Compound	System	Method	Remark	ion-clamped dielectric constant perpendicular to c	ion-clamped dielectric constant parallel to c
wurtzite AlN with 8.33% Li and 8.33% Ta on the cation sublattice	fully relaxed, single Al40Li4Ta4N48 SQS	PBEsol	the same calculation in r2SCAN+rVV10 missed its lab check	5.18	5.72